Q: What does PBEsol give for cuprite-type Ag2O (space group Pn-3m) (remark: doubtful: the gap is so narrow that the bands may be crossed or inverted)?
A: The theoretical band gap is 0.1 eV.
Experiment gives it a band gap of 1.35 eV (approximate).